Calculated properties

Task: estimate the r2SCAN on PBEsol geometries result for randomly distributed O interstitials in TiSi (space group Pnma) (12.0 defects per 100 lattice sites) (remark: a cell changed shape, which a film might not allow).
Answer: approximate Ti share of the projected DOS at the Fermi level 90 %, approximate Si share of the projected DOS at the Fermi level 7 % and approximate O share of the projected DOS at the Fermi level 3 %

Q: What does binary-encounter-Bethe (BEB) theory on G0W0 levels//ωB97X-D3(BJ) give for gaseous styrene (remark: this method missed its lab check)?
A: The maximum total ionisation cross section by electron impact is 19.2 Å².

Q: What does HSE06 hybrid DFT give for sodium replacing gallium (Na$_{Ga}$) in ZB GaAs (charge -1, spin 1/2, about C3v symmetry, nucleus: As with 3 Ga at 2.44 Å and 1 Na at 2.68 Å, with the most spin) (remark: rough, as it's sensitive to the k-mesh)?
A: The quadrupole coupling constant e²qQ/h of ⁷⁵As is 81.0 MHz and the asymmetry parameter of the electric-field-gradient (EFG) tensor is 0.00.

Q: What does RPBE give for a nitrogen–vacancy defect pair (N$_{i}$–Vac$_{Al}$) in Al$_2$Ti (space group Cmmm) (vacancy at the Al 2b Wyckoff site, a axis shorter than b axis) (remark: not checked against measurements)?
A: The defect formation energy relative to the lowest-energy N site at the Al-rich limit where a native defect becomes spontaneous is 1.37 eV, the defect formation energy relative to the lowest-energy N site at the Ti-rich limit where a native defect becomes spontaneous is 0.67 eV and the formation energy relative to the most stable N site, at the midpoint of the chemical potential range is 1.02 eV.